formula, symmetry, case, functional, remark, energy to form one repeat length of step edge [meV], E_step per unit length [meV/Å]
Co, Fm3̄m, "surface step with line direction [011] on the (100) plane, non-reconstructed (5 1̄ 1) vicinal slab, 1 ML step height, 6.1 Å terrace width", RPBE on rescaled PBEsol geometries, the same calculation in r2SCAN+rVV10 missed its lab check, 189, 75.2